First-principles data

Q: What does B2GP-PLYP-D3(BJ)//ωB97X-D3(BJ) give for the gas-phase dissociative ionization e⁻ + SiMe2Br → SiMe2 + Br⁺ + 2 e⁻ (remark: not checked against measurements)?
A: The thermodynamic threshold energy at 0 K is 14.82 eV.